Computed values

Within TASK, interstitial H atom in the vicinity of the a-Al$_2$O$_3$/a-InGaZnO$_4$ interface (5.2 Å into the amorphous Al2O3 from interface 2, bonded to 1 O at charge +1, bonded to 1 Al at charge -1) (remark: one site in one model; a metastable level in HSE06; the same calculation in HSE06 missed its lab check) is found to have a (0/-1) charge transition level above the VBM of amorphous InGaZnO$_4$ of 1.03 eV.